With HSE06 hybrid DFT, we obtain for a W-on-Hf substitution complexed with a C-on-O substitution in monoclinic HfO2 (P21/c, no. 14) (charge -2, spin 1, on the O site with 4 Hf at a mean 2.20 Å, about C1 symmetry, nucleus: W with 1 C at 2.04 Å and 6 O at 2.07 to 2.23 Å, part of the defect and with the most spin) (remark: transition-metal guests' couplings missed their lab check; much of the isotropic part may be the PAW potential's error; the PAW potential made test molecules' isotropic parts too large; the orbital term is left out, and may be large; the isotropic part lacks core polarization; in a test radical the isotropic part was over 25% off the all-electron value) a smallest-magnitude principal value of A(¹⁸³W) of -145 MHz, a ¹⁸³W hyperfine tensor principal value of intermediate magnitude of -155 MHz and an A(¹⁸³W) principal value (largest in magnitude) of -177 MHz.